Computed values

| Formula | Space group | Case | Method | DOS within ~0.2 eV of EF [states/eV per atom] |
|---|---|---|---|---|
| ZrMoSe3Te | P3m1 | at 4 GPa | LDA+SOC | 0.513 |